crystal  symmetry  case  method  calculated band gap [eV]
ordered W0.25Mo0.75O3  Pm  (001) in-plane biaxial strain of +2.4%  DFT (LDA)  1.65